First-principles data

formula, case, functional, remark, interlayer binding energy Eb of the two sheets [J/m^2]
BiSbSe₂Te, "two-dimensional structure, bilayer, parallel stacking, Se over Se", PBEsol+D3, doubtful: it includes the strain energy of another functional's geometry, 0.222